Computed values

Task: estimate the r2SCAN+rVV10 result for CsTl4Sb2 in Cmmm, orthorhombic.
Answer: theoretical energy gap including spin-orbit interaction 0.00 eV

Q: What does r²SCAN give for Zr2CBi in R3m, rhombohedral?
A: The formation energy is -0.74 eV atom⁻¹.

Q: What does r2SCAN+rVV10 give for LiLaTe2 in Pmmn, orthorhombic?
A: The nearest-neighbour bond length d(Li–Te) is 2.75 Å and the nearest-neighbour bond length d(La–Te) is 3.24 Å.

Task: estimate the HSE result for CsNaBe2F6 in C2/c.
Answer: theoretical minimum vertical gap between the valence and conduction bands 9.08 eV and theoretical energy gap including spin-orbit interaction 9.07 eV